tetragonal LaFe2Al2B (P4/mmm) by r2SCAN meta-GGA => V/N 15.9 Å^3/atom
trigonal Li3AmP2 (P-3m1) by r2SCAN meta-GGA => Am 6d PDOS per atom integrated over occupied states 2.2, Am 5f PDOS per atom integrated over occupied states 6.5, E_F-referenced center of mass of the occupied Am 5f partial DOS -0.61 eV, P 3p PDOS per atom integrated over occupied states 4.2, E_F-referenced center of mass of the occupied P 3p partial DOS -2.10 eV